{"compound": "amorphous Al2O3 with 7.2 OH per nm²", "system": "reaction [CHO2]* + MoCl5 → Cl* + [CHO2]MoCl4* at a full inhibitor layer of HCOOH (bound by HCOOH + OH* → CHO2* + H2O; 4.5 per nm²), less one molecule per cell,, 1.11 nm² cell", "method": "optB88-vdW//r²SCAN+rVV10", "remark": "not checked against measurements; one patch of a glass that a learned potential made; the slab has a lower form", "transition-state energy (relative to the separated reactants) [eV]": -0.12, "activation barrier (from the adsorbed state) [eV]": 1.45}
{"compound": "amorphous SiO₂ surface with an OH density of 4.1 nm⁻²", "system": "reaction [C4H9O3P]H* + Mo(NtBu)2(NMe2)2 → [C4H9O3P]Mo(NtBu)2(NMe2)* + HNMe2 (Mo(NtBu)2(NMe2)2 = bis(tert-butylimido)bis(dimethylamido)molybdenum) at a full inhibitor layer of butylphosphonic acid (bound by BuPO3H2 + OH* → PC4H10O3* + H2O; 3.4 per nm²), less one molecule per cell,, simulation cell cross-section 1.45 nm²", "method": "ωB97M-V//r²SCAN+rVV10", "remark": "not checked against measurements; a lower path may exist; one patch of a glass that a learned potential made; the slab has a lower form; the top may be a constrained point on the way into the layer", "transition-state energy (relative to the separated reactants) [eV]": -0.82}